Calculated properties

When acetylacetone (enol) adsorbed on Si(111), with one H on each top Si atom (coverage 0.87 per nm², reacted: C5H9O2 (with H from the surface, on Si)) is calculated with HSE06-D3//r²SCAN+rVV10 (remark: not checked against measurements; other products may be lower), the reactive adsorption energy from the gas (negative if exothermic) is -1.23 eV. When CO2(ads) on dehydrated amorphous SiO2, 1.4 free OH per 100 Å², strained Si exposed (coverage 0.69 per nm², reacted: 1 of its O on 1 Si, its C on 1 O, inserted into a surface bond, and in the surface 1 Si-O bond opened and 1 Si-O bond formed) is calculated with HSE06-D3//r²SCAN+rVV10 (remark: the same calculation in r2SCAN+rVV10 missed its lab check; one small patch, and a learned potential made the glass; the surface is metastable, as it has a lower form; other products may be lower), the reactive adsorption energy from the gas (negative if exothermic) is -1.04 eV. When Cl2 adsorbed on bare monoclinic HfO2(-111) (coverage 0.76 per nm², reacted: split into Cl (on O) and Cl (on Hf), 1 Cl-Cl bond opened) is calculated with HSE06-D3//r²SCAN+rVV10 (remark: not checked against measurements; other products may be lower), the reactive adsorption energy from the gas (negative if exothermic) is -1.52 eV.